According to r²SCAN, Zn substituted at the Ta position in non-crystalline Ta50C25N25 (average over sites) (remark: not checked against measurements; a learned potential made the glass; only 2 sites gave a value; sites were chosen for an easy hop of the host's atom) has an energy barrier for hopping into an adjacent Ta vacancy of 0.15 eV. At the r²SCAN level, K substituted at the Ta position in non-crystalline TaB2 (average over sites) (remark: not checked against measurements; a learned potential made the glass; only 2 sites gave a value; sites were chosen for an easy hop of the host's atom) shows an energy barrier for hopping into an adjacent Ta vacancy of 0.88 eV. According to RPBE on r2SCAN geometries, B on Ta's site in amorphous Ta4N (mean over sites) (remark: not checked against measurements; a learned potential made the glass; sites were chosen for an easy hop of the host's atom) has an energy barrier for hopping into an adjacent Ta vacancy of 1.06 eV. According to RPBE on r2SCAN geometries, Au substituted at the Ta position in non-crystalline Ta4N (average over sites) (remark: not checked against measurements; a learned potential made the glass; sites were chosen for an easy hop of the host's atom) has an energy barrier for hopping into an adjacent Ta vacancy of 0.83 eV.